According to r²SCAN with semicore states, an O atom (bonded to 3 In at 2.04 to 2.15 Å) in a-InGaZnO4 obtained at a quenching rate of 270 K ps⁻¹ (non-defective cell, melt-quench realization 8) (remark: such values missed their lab check; a learned potential made the glass) has a ¹⁷O C_Q of 4.27 MHz.